Computed values

When Cd1 Se4 Te2 Zn5 (P31m, No. 157) is calculated with HSE06 hybrid DFT, the computed band gap is 2.00 eV.
When Al3InSe4 (Cm) is calculated with PBEsol+D3(BJ), the computed band gap is 1.07 eV.
We ran HSE06 hybrid DFT on Ca4 Ge1 S5 (I4, No. 79) and found that its computed band gap is 2.94 eV.
When Ga4 Hf1 Zn2 Zr1 (I4/mmm, No. 139) is calculated with optB88-vdW, the computed band gap is 0.00 eV.
When a (1 0 0)-oriented surface of Mg2 N2 Zn1 (C2/m, No. 12) (4.6-Å-thick slab) is calculated with HSE06 hybrid DFT, the computed band gap is 0.44 eV.
We ran HSE06 hybrid DFT on the (010) surface of LaSb2 (P21/c) (10.9 Å film) and found that its computed band gap is 0.00 eV. Measurements on bulk LaSb2 (Cmce) find a band gap of 0 eV (a metal, no gap).
When the (11-20) surface of BaPdO3 (P63mc) (11.3 Å film) is calculated with vdW-DF-cx, the computed band gap is 1.17 eV.
When the (010) surface of MgCdZnTe3 (Imm2) (4.5 Å film) is calculated with HISS, the computed band gap is 3.29 eV.